DFT results

We ran DFT (r2SCAN) on Co5Ge3 [C2/c] and found that its mean Bader charge on cobalt atoms is -0.03 e and its mean Bader charge on germanium atoms is 0.05 e.
We ran DFT (r2SCAN) on YbAg2Si2 [I4/mmm] and found that its spectral reflectance R(λ) at 450 nm is 41 %, its spectral reflectance R(λ) at 550 nm is 42 %, its spectral reflectance R(λ) at 633 nm is 44 % and its spectral reflectance R(λ) at 650 nm is 44 %.
When MnNiP [P-62m] is calculated with DFT (r2SCAN), the mean Mn Bader volume is 9.9 Å³, the mean Ni Bader volume is 10.6 Å³ and the mean P Bader volume is 14.9 Å³.
We ran DFT (r2SCAN) on La3Tl [Pm-3m] and found that its volume-normalised absorption cross-section of a small spherical particle in water over 400–700 nm is 19 μm²/μm³ and its volume-normalised absorption cross-section of a small spherical particle in water over 700–1350 nm is 3.9 μm²/μm³.
When YVF7 [P21/c] is calculated with r2SCAN+U, the me* at 9° from a is 32 m_0.
We ran DFT (r2SCAN) on C14 Laves phase DyRe2 and found that its Re(ε) at 633 nm is -7.6 and its imaginary permittivity ε″ at 633 nm is 28.
When C9H14N2O2 [P-1] is calculated with r2SCAN+rVV10, the E_hull is 102 meV per atom, the cohesion energy is 4.64 eV per atom and the crystal density is 1.40 g cm⁻³.
We ran DFT (r2SCAN) on ScRhZn2 [I4/mmm] and found that its ħω_p (intraband, unscreened) is 5.38 eV, its smallest principal value of unscreened ħω_p is 4.43 eV, its lowest plasmon energy is 14.17 eV, its αs (opaque sample) is 47 %, its daylight transmission at 10 nm thickness is 19 % and its spectral width of the hyperbolic regime is 0.00 eV.
We ran DFT (r2SCAN) on Ca3IrSn3 [C2/m] and found that its closest Ir–Sn contact distance is 2.65 Å, its nearest-neighbour spacing d(Sn–Sn) is 2.90 Å, its closest Ca–Ir contact distance is 3.17 Å and its closest Ca–Sn contact distance is 3.19 Å.
We ran DFT (r2SCAN) on CaLa3Co [C2/m] and found that its bulk resistivity times mean free path along the axis where the product is largest is 39.9 ×10⁻¹⁶ Ω m² and its current spin polarization is -29 %.
When CoIn2TeO8 [Cmmm] is calculated with r2SCAN+U, the magnetic moment is 0.00 Bohr magnetons per atom.
When Sc4GaO [Cmcm] is calculated with DFT (r2SCAN), the crystal density is 4.16 g cm⁻³.
When Na3Y2NpSe6 [C2/m] is calculated with r2SCAN+rVV10, the n-type DOS effective mass is 1.3 m_0, the NC (300 K) is 3.8e+19 cm⁻³, the energy offset of the next same-spin conduction band is 0.27 eV, the mh* is 3.6 m_0, the hole DOS effective mass is 4.8 m_0 and the hole effective density of states (Nv) at 300 K is 2.7e+20 cm⁻³.
We ran r2SCAN+rVV10 on C8H10Cl2N6Zn [C2/c] and found that its effective mass of electrons is 3.80 m_0.
When La3Ga2 [P4/mbm] is calculated with DFT (r2SCAN), the ħω_p (intraband, unscreened) is 3.00 eV, the smallest principal value of unscreened ħω_p is 2.30 eV, the lowest plasmon energy is 11.60 eV, the plasmonic quality factor −ε1/ε2 at 633 nm is 0.31, the αs (opaque sample) is 39 % and the daylight transmission at 10 nm thickness is 30 %.
We ran DFT (r2SCAN) on YMg2Ga3 [P-3m1] and found that its plasma energy is 6.47 eV, its r.m.s. Fermi speed is 8.85 ×10⁵ m/s, its electrical resistivity times electron MFP is 10.8 ×10⁻¹⁶ Ω m², its lowest free-carrier plasma energy is 6.15 eV, its largest principal value of ωp is 7.07 eV and its resistivity–mean free path product along the best axis is 9.19 ×10⁻¹⁶ Ω m².
We ran DFT (r2SCAN) on RhBiSb [P21/c] and found that its bulk resistivity times mean free path along the axis where the product is largest is 42.6 ×10⁻¹⁶ Ω m².
When Fe4Zn5 [I4/mmm] is calculated with DFT (r2SCAN), the ħω_p (intraband, unscreened) is 6.54 eV, the smallest principal value of unscreened ħω_p is 6.32 eV, the lowest plasmon energy is 14.29 eV, the plasmonic quality factor −ε1/ε2 at 633 nm is 0.30, the αs (opaque sample) is 35 % and the daylight transmission at 10 nm thickness is 28 %.
We ran DFT (r2SCAN) on TiNbCu [P4/nmm] and found that its volume per atom is 15.4 Å³ per atom.
When C6H5NO5S [P-1] is calculated with r2SCAN+rVV10, the enthalpy of formation is -0.55 eV per atom.
We ran DFT (r2SCAN) on MgZn2IrO6 [R3] and found that its enthalpy of formation is -1.51 eV per atom.
When KMgNiAtO6 [P312] is calculated with r2SCAN+U, the Néel temperature is 0.24 K, the T_MFA is 1.4 K, the paramagnetic Curie–Weiss temperature is -4.2 K, the magnon bandwidth is 0.64 meV and the maximum spin-wave velocity is 0.44 km/s.
We ran r2SCAN+rVV10 on C18H6Ca3O12 [R-3] and found that its enthalpy of formation is -1.03 eV per atom.
When ZrNbB3 [Cmcm] is calculated with DFT (r2SCAN), the volume-normalised absorption cross-section of a small spherical particle in water over 400–700 nm is 13 μm²/μm³ and the volume-normalised absorption cross-section of a small spherical particle in water over 700–1350 nm is 5.0 μm²/μm³.